First-principles data

Crystal; Symmetry; Case; Theory; Remark; Result
rhombohedral Zr4N3; R3m; neutral vacant N site (Va_N) (site 3 of 3), calculated in a cell of 28 atoms; r2SCAN; -; average DOS within approximately ±0.4 eV of the Fermi level 0.477 states/eV per atom
tetragonal Rh4NiZnIn2; P4/mmm; Sn at the In position (Sn_In) (site 2 of 2), 25% Sn-doped; HISS; -; "average DOS within approximately ±0.4 eV of the Fermi level 0.189 states/eV per atom; DOS spin polarization near E_F -22.01 %; total magnetic moment per cell 4.183 μB; maximum site-projected spin moment 1.473 μB"
monoclinic Hf2ZrSnSe8; P2/m; -; rVV10; -; average DOS within approximately ±0.4 eV of the Fermi level 0.228 states/eV per atom
Pb4SnS5; I4/m; -; r2SCAN; -; heat of formation -0.6 eV/atom
(110) cubic TaWCr2 surface; Fm-3m; 6.4 Å slab; PBEsol+DMFT; -; "largest long-lived d-shell local moment in the paramagnetic state 0.795 μB; maximum short-time (τ = 0) d-shell moment 2.183 μB; quasiparticle mass enhancement 1/Z 1.458"
monoclinic TaPt2Se5Te; Cm; -; r2SCAN+D3(BJ); -; average volume per atom 23 Å³ per atom
orthorhombic SrCaMnSe3; Cmcm; P at the Se position (P_Se) (6-fold site), substitution level 1/18; PBEsol; not the ground state; substitution energy E_sub 1.5 eV
(100) tetragonal Ir8Ni surface; I4/mmm; 8.1 Å slab; LDA; -; surface energy per unit area 4.0 J/m²
tetragonal NbW; P4/nmm; -; r2SCAN+SOC; -; "average DOS within approximately ±0.2 eV of the Fermi level 0.624 states/eV per atom; mean Fermi velocity ⟨v_F⟩ 6.948 10⁵ m/s"
(010) monoclinic RhAsTe surface; P2_1/c; 12.3 Å slab; HSE06; -; calculated minimum direct band gap 0.483 eV
monoclinic Mg6SSe5; C2/m; -; PBEsol; -; heat of formation -1.3 eV/atom
(001) orthorhombic Zr2CuGe4 surface; Cmcm; 9.4 Å slab; r2SCAN; -; average DOS within approximately ±0.2 eV of the Fermi level 0.456 states/eV per atom
Mg2PdAl; P63/mmc; (0001) surface, 8.6 Å film; HSE06; -; average DOS within approximately ±0.2 eV of the Fermi level 0.274 states/eV per atom
monoclinic Ir3Zn7; C2/m; -; r2SCAN; -; "unit cell dimension a 13.63 Å; b-axis lattice constant 3.867 Å; lattice parameter c 5.278 Å; crystal density 12.60 g/cm³; average nearest-neighbor distance 2.596 Å; β (conventional cell) 101.5 deg"
tetragonal ScPt2Zn; I-4m2; -; WC; -; "average DOS within approximately ±0.2 eV of the Fermi level 0.339 states/eV per atom; mean Fermi velocity ⟨v_F⟩ 5.737 10⁵ m/s"
rhombohedral Y6VO12; R-3; neutral vacant Y site (Va_Y), relative to the pure elements, supercell of 38 atoms; r2SCAN; doubtful; formation enthalpy 13.4 eV